Simulation summary

- HfCoNi2Si4 in Pm, +1.6% uniaxial strain along [100]: SevenNet-l3i5 (machine-learned potential) volume 13.8 Å3/atom
- intermetallic IrCo2 in P3m1, uniaxially strained by +0.5% along [1-100]: PBE magnetic moment per atom 0.00 μB/atom
- lanthanum scandium oxide (LaScO3) in C2/m: WC harmonic mean of the directional hole effective masses 1.829 m_0
- ZnHgOSe in P3m1: LDA+U density of states within about 0.2 eV of the Fermi energy 0.320 states/eV per atom, average band velocity magnitude at E_F 2.774 10⁵ m/s
- tantalum vanadium sulfide (TaVS5) in Amm2: PBEsol enthalpy of formation -0.51 eV/atom
- yttrium scandium oxide (YScO3) in P6_3/mmc, +2.4% (10-10) biaxial strain, out-of-plane dimension fixed: PET-MAD-S 1.6 (machine-learned potential) strain energy E_s 15.63 meV atom⁻¹, mean in-plane stress σ_∥ (positive = tensile) 7.407 GPa
- strontium calcium niobium oxide (Sr3CaNb2O9) in P-3m1: LDA (remark: doubtful: it includes the strain energy of another functional's geometry) enthalpy of formation -3.39 eV/atom
- PbB2CGe in Ima2, at 12 GPa: PBEsol density of states within about 0.2 eV of the Fermi energy 0.148 states/eV per atom